Simulation summary

Q: What does r²SCAN give for a neutral Si-on-Sn antisite in Si3Ge2Sn in Imm2 (30-atom cell, from the pure elements) (remark: doubtful: it includes the strain energy of another functional's geometry)?
A: The defect formation energy is -0.1 eV.

Task: estimate the SevenNet-0 (machine-learned potential) result for a Te(Bi)× center in a sheet of BiSbSeTe₂ (vs. pure elements, 20 atoms/cell).
Answer: defect formation energy 0.9 eV

Task: estimate the GGA-PBEsol result for a Vac(Lu)× center (next to 3 Ni) in cubic CdLu₄Ni in F4̄3m, #216 (vs. pure elements, 24 atoms/cell) (remark: doubtful).
Answer: defect formation energy 2.5 eV

Task: estimate the PET-OMat-S (machine-learned potential) result for a Vac(S)× center (site 6 of 6) in trigonal ordered W₀.₅Mo₀.₅S₁.₅Te₀.₅ in P3m1, #156 (vs. pure elements, 48 atoms/cell) (remark: doubtful: it includes the strain energy of another functional's geometry).
Answer: defect formation energy 2.8 eV

Task: estimate the PET-OMAD-S (machine-learned potential) result for an Al(Cu)× center in triclinic Al₃Cu₂ in P1̄, #2 (Cu-rich limit, 35-atom supercell).
Answer: defect formation energy 0.9 eV

Task: estimate the GGA-PBEsol result for a neutral In-on-P antisite in In2PAs in P-4m2 (32-atom cell, from the pure elements).
Answer: defect formation energy 2.2 eV

Q: What does GGA-PBE give for a Cuᵢ× center in triclinic AlGa₅P₆ in P1, #1 (vs. pure elements, 24 atoms/cell)?
A: The defect formation energy is 1.9 eV.

Task: estimate the PBE+D3(BJ) result for a Vac(W)× center in monoclinic ordered W₀.₅Mo₀.₅SSe in Cm, #8 (vs. pure elements, 36 atoms/cell).
Answer: defect formation energy 6.0 eV

Q: What does RPBE give for a Vac(N)× center in trigonal NNbTa in P3m1, #156 (vs. pure elements, 27 atoms/cell) (remark: doubtful: it includes the strain energy of another functional's geometry)?
A: The defect formation energy is 2.5 eV.

Task: estimate the LDA result for a Vac(W)× center (site 3 of 4) in trigonal ordered WS₁.₇₅Te₀.₂₅ in P3m1, #156 (vs. pure elements, 36 atoms/cell) (remark: doubtful: it includes the strain energy of another functional's geometry).
Answer: defect formation energy 6.5 eV

Task: estimate the SCC-DFTB+LJ (tight binding) result for a Cᵢ× center in rhombohedral graphite (C) in R3̄m, #166 (vs. pure elements, 32 atoms/cell) (remark: doubtful: it includes the strain energy of another functional's geometry).
Answer: defect formation energy 8.3 eV

Q: What does r2SCAN+rVV10 give for a Se(Pb)× center in rhombohedral CdPbSSe in R3m, #160 (vs. pure elements, 28 atoms/cell)?
A: The defect formation energy is 2.0 eV.

Task: estimate the vdW-DF-C09 result for a Vac(Mo)× center (site 2 of 2) in δ-MoN in P6₃mc, #186 (N-rich limit, 32-atom supercell) (remark: doubtful: it includes the strain energy of another functional's geometry).
Answer: defect formation energy 0.0 eV

Q: What does SevenNet-0 (machine-learned potential) give for a Vac(Ga)× center (site 3 of 3) in tetragonal CoGa₈Y₂ in P4/mmm, #123 (vs. pure elements, 33 atoms/cell)?
A: The defect formation energy is 0.7 eV.

Q: What does LDA give for an As(Ga)× center (site 3 of 4) in monoclinic AlAs₂Ga₂P in Pm, #6 (vs. pure elements, 24 atoms/cell) (remark: doubtful: it includes the strain energy of another functional's geometry)?
A: The defect formation energy is 2.1 eV.

Q: What does GGA-PBE give for a Vac(Ge)× center (site 5 of 8) in triclinic ordered Sn₀.₁₈₇₅Si₀.₃₁₂₅Ge₀.₅ in P1, #1 (vs. pure elements, 32 atoms/cell) (remark: doubtful)?
A: The defect formation energy is 2.2 eV.

Task: estimate the PBE+D3 result for a Vac(S)× center (site 1 of 4) in rhombohedral ordered CdS₀.₈Se₀.₂ in R3m, #160 (vs. pure elements, 30 atoms/cell) (remark: doubtful: it includes the strain energy of another functional's geometry).
Answer: defect formation energy 3.0 eV

Q: What does MACE-MPA-0 (machine-learned potential) give for a neutral O vacancy (site 3 of 8) in MgZn7O8 in Pm (32-atom cell, from the pure elements)?
A: The defect formation energy is 4.4 eV.

Q: What does r²SCAN give for a neutral Si vacancy (site 3 of 3) in Pd2Ni2GeSi3 in Pm (32-atom cell, from the pure elements)?
A: The defect formation energy is 1.0 eV.

Task: estimate the vdW-DF-cx result for a Nᵢ× center in hcp Hf (vs. pure elements, 36 atoms/cell) (remark: doubtful: it includes the strain energy of another functional's geometry).
Answer: defect formation energy -4.6 eV

Q: What does r²SCAN give for a neutral N vacancy in TiNbCN in P4/mmm (32-atom cell, from the pure elements) (remark: doubtful)?
A: The defect formation energy is 2.9 eV.

Task: estimate the MACE-MPA-0 (machine-learned potential) result for an As(Al)× center (site 3 of 3) in rhombohedral ordered Ga₀.₅Al₁.₅NAs in R3m, #160 (vs. pure elements, 32 atoms/cell).
Answer: defect formation energy 3.6 eV

Q: What does r²SCAN give for a Vac(Nb)× center (site 1 of 2) in orthorhombic Nb₃Si₈W in Immm, #71 (vs. pure elements, 36 atoms/cell)?
A: The defect formation energy is 4.7 eV.

Q: What does GGA-PBEsol give for a neutral P vacancy in Mg4PbP2As2 in P4/mmm (36-atom cell, from the pure elements) (remark: doubtful: the cells may differ in a second way, such as a distortion that only some of them made, so their differences needn't come from the stated change)?
A: The defect formation energy is -0.9 eV.

Task: estimate the GGA-PBE result for a neutral H interstitial in NbC in F-43m (32-atom cell, C-rich) (remark: doubtful: it includes the strain energy of another functional's geometry).
Answer: defect formation energy -0.1 eV

Task: estimate the r²SCAN result for a neutral O vacancy (next to 1 Ge) in Hf2GeSiO8 in C2 (24-atom cell, from the pure elements).
Answer: defect formation energy 4.4 eV

Task: estimate the PBE+D3(BJ) result for a Vac(Ge)× center in rhombohedral CGeSn₂ in R3m, #160 (vs. pure elements, 28 atoms/cell) (remark: doubtful: it includes the strain energy of another functional's geometry).
Answer: defect formation energy -1.1 eV

Task: estimate the GGA-PBEsol result for an As(Ga)× center in orthorhombic AlAs₃Ga₂ in Imm2, #44 (vs. pure elements, 30 atoms/cell).
Answer: defect formation energy 2.0 eV

Task: estimate the SevenNet-l3i5 (machine-learned potential) result for a Vac(Ge)× center (next to 4 Si) in trigonal GeSiSn in P3m1, #156 (vs. pure elements, 24 atoms/cell).
Answer: defect formation energy 1.3 eV

Q: What does PET-OMat-S (machine-learned potential) give for a Vac(Ir)× center in monoclinic IrPdSi₄Ti₂ in Pm, #6 (vs. pure elements, 32 atoms/cell)?
A: The defect formation energy is 1.6 eV.

Q: What does AM05 give for a Vac(Pb)× center in tetragonal O₃PbTi (in-plane strain: +2% biaxial, plane: (001), cell size: 40 atoms, μ_i = μ_i(pure element)) (remark: doubtful: it includes the strain energy of another functional's geometry)?
A: The defect formation energy is 4.3 eV.

Q: What does GGA-PBE give for a Hf(Nb)× center in hexagonal Ga₃Hf₃Nb₂ in P6₃/mcm, #193 (vs. pure elements, 32 atoms/cell) (remark: doubtful: it includes the strain energy of another functional's geometry)?
A: The defect formation energy is 0.4 eV.